Computed values

According to DFT-r2SCAN, an In atom (bonded to 6 O; 3.69 Å from the defect) at interstitial H (charge -1; as H on metal; nearest metals In at 1.9 Å, In at 2.8 Å, In at 2.8 Å, In at 3.1 Å and In at 3.5 Å) in amorphous In2O3 (remark: not checked against measurements; a learned potential made the glass; usually not the lowest form at this charge; without the cell's charged background, about 0.2 eV higher per unit of positive charge; with the core hole its sign may differ) has an initial-state In 1s binding-energy shift (relative to its element's mean in the defect-free film) of -0.27 eV and an initial-state In 1s binding-energy shift (relative to the same atom without the defect) of 0.03 eV. At the DFT-r2SCAN level, an In atom (with a share of the trapped electrons; neighbours O at 2.18, 2.23, 2.25 and 2.60 Å; nearest metal In at 3.07 Å; 1.58 Å from the defect) at an O vacancy with one H 2.2 Å away (charge -1; as H on metal; the missing O was bonded to 2 In and 1 Zn; the metals nearest to the vacant site are In at 1.6 Å, In at 1.8 Å, Zn at 2.3 Å, In at 3.2 Å and In at 3.3 Å) in amorphous In-Zn-O with In:Zn = 1:1 (remark: not checked against measurements; a learned potential made the glass; the structure isn't a minimum in HSE06; it may ionize in a larger cell; metals trap two of the electrons, and in HSE06 such forms are almost never as stable as charge +1; without the cell's charged background, about 0.2 eV higher per unit of positive charge; with the core hole its sign may differ) shows an initial-state In 1s binding-energy shift (relative to its element's mean in the defect-free film) of 0.32 eV and an initial-state In 1s binding-energy shift (relative to the same atom without the defect) of 0.30 eV. According to DFT-r2SCAN, an In atom (bonded to 6 O; 3.70 Å from the defect) at an O vacancy (charge +2; the missing O was bonded to 3 In; nearest metals In at 2.3 Å, In at 2.3 Å, In at 2.4 Å, Zn at 3.1 Å and In at 3.6 Å) in amorphous In-Zn-O with In:Zn = 2:1 (remark: not checked against measurements; a learned potential made the glass; without the cell's charged background, about 0.2 eV higher per unit of positive charge; with the core hole its sign may differ) has an initial-state In 1s binding-energy shift (relative to its element's mean in the defect-free film) of 0.21 eV and an initial-state In 1s binding-energy shift (relative to the same atom without the defect) of 0.10 eV. At the DFT-r2SCAN level, an In atom (bonded to 6 O; to 5 O without the defect; 3.38 Å from the defect) at an O vacancy (charge +2; the missing O was bonded to 2 In, 1 Ga and 1 Zn; nearest metals In at 2.3 Å, In at 2.6 Å, Zn at 2.7 Å, Ga at 2.7 Å and In at 3.4 Å) in non-crystalline In–Ga–Zn oxide with [In]:[Ga]:[Zn] = 2:3:1 (remark: not checked against measurements; a learned potential made the glass; without the cell's charged background, about 0.2 eV higher per unit of positive charge; with the core hole its sign may differ) shows an initial-state In 1s binding-energy shift (relative to its element's mean in the defect-free film) of 0.41 eV and an initial-state In 1s binding-energy shift (relative to the same atom without the defect) of 0.23 eV.